Calculated properties

alpha-Al2O3 [R-3c], Au on Al's site, charge -2, Au relaxed off the site, no free-carrier scattering, 1e20 defects/cm³, 300 K, relaxation-time approximation by PBEsol (partly with r²SCAN force constants) + T-matrix and Boltzmann transport (remark: the same calculation in r2SCAN missed its lab check on dopants that give free carriers; the defect's scattering is probably a little low) => phonon frequency (below which 50% of the heat is carried) 5.1 THz, phonon mean free path (below which 50% of the heat is carried) 30 nm
InGaZnO₄ in a low-density amorphous state at 4.75 g/cm³, Ga atom (bonded to 4 O at 1.85 to 1.88 Å) (the higher in coupling of 2 such), sample 6, generated by quenching, no defect introduced by HSE06 on r²SCAN geometries (remark: such values missed their lab check; a learned potential made the glass) => quadrupole coupling C_Q of ⁷¹Ga 20.3 MHz
NbI adsorbed on Si-terminated NbSi2(10-12) by rev-vdW-DF2 => shortest bond from adsorbate Nb to surface Si 2.55 Å, shortest bond from adsorbate Nb to surface Nb 3.19 Å, Nb-I bond length within the adsorbate 2.67 Å
amorphous In-Ga-Zn-O (In:Ga:Zn = 4:2:3), O atom (neighbours Ga at 1.87 Å (which has 4 O), In at 2.13 Å (4 O), In at 2.28 Å (6 O), In at 2.40 Å (6 O); H at 2.15 Å; 2.15 Å from the defect) at an O vacancy holding one H (charge -1; as H on metal; the missing O was bonded to 2 In and 2 Ga; nearest metals In at 1.5 Å, Zn at 1.7 Å, In at 2.3 Å, Ga at 2.8 Å and Ga at 3.7 Å) by r²SCAN ΔSCF (remark: not checked against measurements; a learned potential made the glass; metals trap two of the electrons, and in HSE06 such forms are almost never as stable as charge +1; without the cell's charged background, about 0.2 eV higher per unit of positive charge) => core-level O 1s binding-energy shift (relative to its element's mean in the defect-free film) -0.20 eV
NiSi [Pnma], structure type MnP, lattice parameters b < a < c, [100] tensile test under uniaxial stress conditions by r²SCAN (remark: past the peak, where the crystal may have given way) => transverse strain (perpendicular to the load and to [010], at 4.4% tensile strain) 1.2 %
SiH₂F adsorbed on CsCl-type RuSi(110) with Ru/Si termination by rev-vdW-DF2 (remark: this method missed its lab check) => formation energy (against HF(g), SiH4(g) and H2(g)) -2.52 eV
RuAl [Pm3̄m], under negative hydrostatic pressure by r²SCAN (remark: run without spin, though a magnetic state lies lower at the highest stress) => hydrostatic tensile stress (at 0.8% mean linear strain) 5.04 GPa, hydrostatic tensile stress (at 2% mean linear strain) 11.6 GPa, hydrostatic tensile stress (at 4% mean linear strain) 20.1 GPa, hydrostatic tensile stress (at 6% mean linear strain) 26.4 GPa, hydrostatic tensile stress (at 8% mean linear strain) 30.7 GPa, hydrostatic tensile stress (at 10% mean linear strain) 33.6 GPa
gas-phase dissociative electron attachment e⁻ + GeH3(NEt2) → GeH2(NEt2) + H⁻ by B2GP-PLYP-D3(BJ)//ωB97X-D3(BJ) (remark: not checked against measurements) => thermochemical threshold energy at 0 K 2.76 eV
near-interface Si dangling bond (back bonds: 2 N, 1 O) in Si₂N₂O on Si(001), 3.4 Å into the amorphous Si2N2O from interface 2, total charge 0, reaction: Si-H + NH3 → Si-NH2 + H2 by r²SCAN + transition-state theory with a kT/h prefactor (remark: one path at one site in one model; the bonds that change differ from those named; not checked against measurements) => log10 of the zero-point-corrected forward rate per second (at 125 °C) -14.7, log10 of the zero-point-corrected forward rate per second (at 400 °C) -3.2, log10 of the zero-point-corrected reverse rate per second (at 125 °C) 1.1, log10 of the zero-point-corrected reverse rate per second (at 400 °C) 6.2
WSSe monolayer stacked on a MoSe₂ monolayer in the AbA BaB configuration with its S-W-Se planes running upward, bottom-up stacking notation, uppercase anions, strained into a commensurate 1×1 cell by DFT-LDA (remark: not checked against measurements) => interlayer spacing between the facing atomic planes 2.996 Å, electrostatic potential step (vacuum above minus below) 631.7 mV, interlayer shear mode of rigid layers 18.9 cm-1, interlayer breathing mode of rigid layers 31.1 cm-1
reaction Mo(N(CH3)2)4* → Mo(N(CH3)2)3* + N(CH3)2* on Mo(110) precovered with 9.1 NH per nm², 1.75 nm² surface supercell by rev-vdW-DF2 (remark: this method missed its lab check on clean surfaces' barriers; the layer rearranges into a higher form than its reference, and a lower one may exist; the barrier may be too high, as the path starts above the reactants' lowest state) => activation barrier from the adsorbed reactant 0.65 eV
WC [P-6m2], Ni migration by the vacancy mechanism, on W's site, paired with a vacancy of W by optB86b-vdW on r²SCAN geometries (remark: not checked against measurements) => solute-vacancy binding energy (positive if they attract) 0.52 eV